Rb2AgNbS4 in Fddd / rev-vdW-DF2 / calculated minimum vertical band gap: 2.288 eV
ordered GeSe0.5Te0.5 in Pmc21 / HSE06 hybrid DFT / calculated minimum vertical band gap: 1.199 eV
hafnium monosulfide (HfS) in I41md, (110) surface plane, 13.1 Å film / HSE06 hybrid DFT / calculated minimum vertical band gap: 0.495 eV
Cs2SnCl3Br in I4mm, (100) surface plane, 11.0 Å film / HSE06 hybrid DFT / calculated minimum vertical band gap: 3.132 eV
In5NAs3Sb in R3m, (11-20) surface, 8.4 Å film / SG4 / calculated minimum vertical band gap: 0.531 eV
Mg2ZnN2 in C2/m, (100) surface, 18.5 Å film / r2SCAN+D3(BJ)-ATM / calculated minimum vertical band gap: 1.149 eV
plumbous iodide (PbI2) in P3m1 / r2SCAN+rVV10 / calculated minimum vertical band gap: 2.587 eV [expt.: PbI2 (hexagonal, P-3m1): band gap = 2.32 eV (298 K)]
NaBeP in P4/nmm, (100) surface plane, 7.5 Å film / r2SCAN+D4 / calculated minimum vertical band gap: 1.633 eV
Tl2CdGeS4 in I-42m / HSE06 hybrid DFT / calculated minimum vertical band gap: 1.592 eV
ordered Rb0.5K0.5Cl in Fm-3m, (110) surface plane, 10.8 Å film / DFT (PBEsol) / calculated minimum vertical band gap: 4.321 eV
Rb2N3I in P4/mbm, (100) surface, 9.3 Å film / HSE06 hybrid DFT / calculated minimum vertical band gap: 4.805 eV
PbSbO2I, (110) thin film, about 11 Å thick (on the ordered crystal's own axes), with Cl for the outermost I / rMS-RPBEl / calculated minimum vertical band gap: 2.670 eV
Y2ScN3 in P-3m1, (11-20) surface plane, 5.0 Å film / r2SCAN meta-GGA / calculated minimum vertical band gap: 0.212 eV
LaSnSe in P4/nmm, (100) surface plane, 4.2 Å film / HSE12 (remark: doubtful) / calculated minimum vertical band gap: 0.979 eV
Al2BAs3, (010) thin film, about 11 Å thick (on the ordered crystal's own axes) / mBEEF / calculated minimum vertical band gap: 1.371 eV
Ga2AlP3 in Cc / DFT (PBEsol) / calculated minimum vertical band gap: 1.855 eV